Calculated properties

With r2SCAN with spin–orbit coupling, we obtain for holes in cubic KCdF3 in Pm-3m a Seebeck coefficient at 600 K (doping 1e+18 per cm³) of 754 μV/K, a Seebeck coefficient at 600 K (doping 1e+19 per cm³) of 556 μV/K, a Seebeck coefficient at 600 K (doping 1e+20 per cm³) of 357 μV/K and a Seebeck coefficient at 600 K (doping 1e+21 per cm³) of 160 μV/K. Calculations on Ni2Te3O8 in #15 with r2SCAN+U and PBEsol+U yield a static permittivity of 16. With DFT-r2SCAN, we obtain for C40 tantalum disilicide a plasma energy of 3.7 eV, a root mean square Fermi speed of 0.50 ×10⁶ m/s, a states of both spins at Fermi level of 0.30 per eV per atom, an electron phonon coupling lambda of 0.38, a transport electron phonon coupling of 0.36 and a phonon energy below which half of the transport coupling lies of 20 meV. When TaSi2 (P6222) is measured, the plasma energy is 2.6 eV (optical). Calculations on positive charge carriers (holes) in Sn6SiO8 in #186 with HSE06 with spin–orbit coupling yield a Seebeck coefficient at 900 K (doping 1e+18 per cm³) of 784 μV/K, a Seebeck coefficient at 900 K (doping 1e+19 per cm³) of 586 μV/K, a Seebeck coefficient at 900 K (doping 1e+20 per cm³) of 387 μV/K and a Seebeck coefficient at 900 K (doping 1e+21 per cm³) of 186 μV/K. With DFT-r2SCAN, we obtain for Cu2GaBSe4 in #82 (T/K = 300) a lattice thermal conductivity of 5.4 W/(m K), an isotopically pure lattice thermal conductivity of 5.5 W/(m K), a lattice thermal conductivity in 100 nm grains of 2.6 W/(m K), a lattice thermal diffusivity of 2.8 mm²/s, an isochoric heat capacity of 1.94 MJ/(m³ K) and a heat capacity weighted anharmonic linewidth percent of frequency of 1.9. Calculations on SrWF6 in P-1 with r2SCAN+U yield a highest phonon frequency of 633 cm-1, a mean phonon frequency of 259 cm-1, a Debye temperature of the mean phonon frequency of 496 K, a widest phonon gap of 80 cm-1, a zero point energy of 48.1 meV/atom and an isochoric specific heat at 298 K of 0.441 J/(g K). Calculations on chalcopyrite ZnGeSb2 in #122 (T/K = 300) with r2SCAN+rVV10 yield a lattice thermal conductivity within one 100 nm grain (a) of 6.6 W/(m K), a lattice thermal conductivity within one 100 nm grain (b) of 6.6 W/(m K) and a lattice thermal conductivity within one 100 nm grain (c) of 5.8 W/(m K). With DFT-r2SCAN, we obtain for Y2GaSbO7 in #74 an electron Frohlich coupling of 1.92, an electron polaron binding of 120 meV, an electron polaron mass of 0.57 m_e, a hole Frohlich coupling of 3.49, a hole polaron binding of 223 meV and a hole polaron mass of 3.0 m_e. With DFT-r2SCAN, we obtain for Li2SrGeS4 in #121 (T/K = 600) a lattice thermal conductivity within one 100 nm grain (a) of 1.5 W/(m K), a lattice thermal conductivity within one 100 nm grain (b) of 1.5 W/(m K) and a lattice thermal conductivity within one 100 nm grain (c) of 1.2 W/(m K). With r2SCAN and r2SCAN+rVV10, we obtain for gamma-selenium(IV) oxide a highest polar longitudinal frequency of 958 cm-1. Calculations on positive charge carriers (holes) in BeZnGe2As4 in #121 with r2SCAN with spin–orbit coupling (remark: The undoped crystal's own electrons and holes change the coefficient by 10 μV/K or more up to 10¹⁹ per cm³ at 300 K, up to 10²⁰ at 600 K and up to 10²⁰ at 900 K, and the second set's often at heavier doping and lower temperature too. Those values, of which some even have their sign reversed, hang on the gap, and on giving electrons and holes the same relaxation time. r2SCAN can close a real gap. HSE06 gives these bands a gap of 0.37 eV) yield a Seebeck coefficient at 300 K (doping 1e+18 per cm³) of -37 μV/K, a Seebeck coefficient at 300 K (doping 1e+19 per cm³) of 147 μV/K, a Seebeck coefficient at 300 K (doping 1e+20 per cm³) of 98 μV/K and a Seebeck coefficient at 300 K (doping 1e+21 per cm³) of 37 μV/K. With DFT-r2SCAN, we obtain for orthorhombic iron(II) disulfide a rms displacement along one axis at 0 K (Fe) of 0.034 Å and a rms displacement along one axis at 0 K (S) of 0.041 Å.